Simulation summary

compound; space group; case; method; defect formation enthalpy ΔHf [eV]
RuAl2B6; R-3m; neutral antisite B on the Al sublattice (B_Al), 36-atom cell, chemical potentials of the pure elements; DFT (r2SCAN); 0.22